Calculated properties

[rev-vdW-DF2] Al(Me-amd)(CH3) adsorbed on Ru(0001), Me-amd: N,N'-dimethylacetamidinate: C-C bond length within the adsorbate = 1.52 Å
[rev-vdW-DF2] Zr(CH3)2Cp adsorbed on Si-terminated ZrSi2(021) (axes c < a < b): C-C bond length within the adsorbate = 1.42 Å
[rev-vdW-DF2] cyclo-CH2CH2CH2CH2CH2CH2 adsorption structure on W(110): C-C bond length within the adsorbate = 1.53 Å
[rev-vdW-DF2] AlH(Me-amd) adsorbed on Al/Ir-terminated IrAl(110), Me-amd: N,N'-dimethylacetamidinate (remark: a bond is so stretched that an adsorbate may be little more than its pieces): C-C bond length within the adsorbate = 1.49 Å
[rev-vdW-DF2] adsorbed Al(C2H5)Br on the Al-terminated γ-TiAl(110) surface: C-C bond length within the adsorbate = 1.54 Å
[rev-vdW-DF2] SiH3N(C(CH3)(NCH3))(CH3) on the CoSi(100) surface terminated by both Co and Si (remark: some starts fell apart, so it may be short-lived): C-C bond length within the adsorbate = 1.50 Å, N-Si bond length within the adsorbate = 1.93 Å, longest Si-H bond length within the adsorbate = 1.81 Å
[rev-vdW-DF2] Al(Me-amd)I adsorbed on Al-terminated θ-CuAl2(001), Me-amd: N,N'-dimethylacetamidinate: C-C bond length within the adsorbate = 1.52 Å, Al-I bond length within the adsorbate = 2.54 Å